First-principles data

According to r2SCAN+rVV10, the etch step (*O)3SiF + Cl2(g) → (*O)2SiClF + *OCl (Cl2 breaking the Si-O back bond) on amorphous SiO2 surface with a coverage of 4.1 OH/nm² (1.45 nm² slab cell, reaction at the Si with starting bonds of 1.59 Å to F and 1.60, 1.63 and 1.63 Å to O, of which the 1.63 Å one is cleaved) (remark: one patch of a glass that a learned potential made; one site of one small amorphous model; the reference surface relaxed to a lower form; the surface is metastable, as it has a lower form) has a vacuum-aligned HOMO level of the starting slab of -8.27 eV, an E_LUMO − E_vac of the slab before reaction of -1.97 eV and a μ⊥(products adsorbed) − μ⊥(initial surface) per cell, positive toward the vacuum of 0.03 e Å.